DFT results

Crystal	Space group	System	experiment	Functional	Remark	Result
Bi2Ti4O11 (100) deposited on GaP (100)	-	-	-	r²SCAN+rVV10	-	work of separation 0.407 J/m²; shortest distance across 1.92 Å; interface dipole -0.953 eV
tetragonal HfO2 (100) grown on SiC (110) [F-43m]	-	-	the interface of HfO2 with SiC (4H): conduction band offset = 1.1 eV (HfO2's edge is the higher); the interface of SiC with HfO2 (amorphous): valence band offset = 1.74 eV (in size, film, approximate)	r²SCAN+rVV10 with HSE06 band edges	-	valence offset (film less substrate) -3.21 eV; conduction offset (film less substrate) 0.873 eV
AlSb (110) grown on Ga2AsP (112) [zincblende (110)]	-	-	-	r²SCAN+rVV10 with HSE06 band edges	-	valence offset (film less substrate) 0.0970 eV; conduction offset (film less substrate) -0.109 eV
Ta (110) coating on HfO2 (111) (baddeleyite structure)	-	-	-	r²SCAN+rVV10	this method failed a lab check: a work of adhesion's change between two substrates	work of separation 2.28 J/m²; work of adhesion (at most twice the metal's surface energy) 2.28 J/m²; contact angle 102 degrees
ZrFe6Ga6	Immm	(101) surface	-	r2SCAN	-	surface energy 1.8 J/m2
Zn (0001) coating on ZnO (10−10) (wurtzite structure)	-	-	-	r²SCAN+rVV10 with HSE06 band edges	-	electron barrier 0.0291 eV
ZnO2H2 (001) deposited on trigonal SiO2 (10-11), lattice match 2	-	-	-	r²SCAN+rVV10	-	shortest distance across 1.62 Å
hexagonal CdSe (11-20) deposited on monoclinic HfZrO4 (001) [ferroelectric hafnia (100)]	-	-	-	r²SCAN+rVV10	-	work of separation 0.642 J/m²; shortest distance across 2.28 Å; interface dipole -0.412 eV